First-principles data

Co on Si's site in 4H-SiC (P63mc) (4H polytype, hexagonal (h) Si site, charge -2, 3 unpaired electrons) was studied in HSE06 (partly with r²SCAN force constants) + T-matrix (remark: not checked against measurements; the defect's scattering is probably a little low; a weak resonance can come from the cell's size; leaves out scattering by the defect's spin or reorientation; from a small supercell, whose images affect the defect strongly), where its frequency of resonant phonon scattering equals 5.8 THz.
A Taᵢ center in AlN (net charge +5 e) was studied in PBEsol (partly with r²SCAN force constants) + T-matrix (remark: not checked against measurements; the defect's scattering is probably a little low; a weak resonance can come from the cell's size), where its frequency of resonant phonon scattering equals 2.5 THz.
Within HSE06 (partly with r²SCAN force constants) + T-matrix, Ca on C's site in C (Fd-3m) (charge -2) (remark: not checked against measurements; from a small supercell, whose images affect the defect strongly) is found to have a frequency of resonant phonon scattering of 3.9 THz.